{"formula": "monoclinic Li2HgGeTe2S2", "sg": "C2, monoclinic", "xc": "GGA-PBEsol", "enthalpy of formation [eV per atom]": -0.55}
{"formula": "triclinic C6H10Cl4N4Ni", "sg": "P-1, triclinic", "xc": "rVV10", "enthalpy of formation [eV per atom]": -0.28}
{"formula": "orthorhombic intermetallic NiRhCu3", "sg": "Imm2, orthorhombic", "xc": "r²SCAN", "enthalpy of formation [eV per atom]": 0.05}
{"formula": "hexagonal YPdP (yttrium palladium phosphide)", "sg": "P-6m2, hexagonal", "xc": "GGA-PBEsol", "enthalpy of formation [eV per atom]": -1.32}
{"formula": "monoclinic Si2SbTe2Se", "sg": "Pm, monoclinic", "xc": "HSE", "remark": "doubtful: it includes the strain energy of another functional's geometry", "enthalpy of formation [eV per atom]": 0.05}
{"formula": "monoclinic intermetallic HfZn3AlGa2", "sg": "C2/m, monoclinic", "case": "C2/m ordered phase, 33% dissimilar pairs", "xc": "r²SCAN", "enthalpy of formation [eV per atom]": -0.18}
{"formula": "tetragonal Al7N5P2", "sg": "I-4m2, tetragonal", "xc": "r²SCAN", "enthalpy of formation [eV per atom]": -1.17}
{"formula": "BaCuO2", "sg": "Cmmm", "xc": "N12", "enthalpy of formation [eV per atom]": -1.50}
{"formula": "BiAgSeTe", "sg": "R-3m", "xc": "MACE-MPA-0+D3(BJ) (machine-learned potential)", "enthalpy of formation [eV per atom]": -0.21}
{"formula": "MnFePd3Ni3", "sg": "C2/m", "xc": "r²SCAN", "enthalpy of formation [eV per atom]": -0.17}
{"formula": "Pt3PdNi4", "sg": "Pmm2", "xc": "r²SCAN", "remark": "doubtful", "enthalpy of formation [eV per atom]": -0.04}
{"formula": "monoclinic H2CdF4", "sg": "C2/m, monoclinic", "xc": "rev-vdW-DF2", "enthalpy of formation [eV per atom]": -1.85}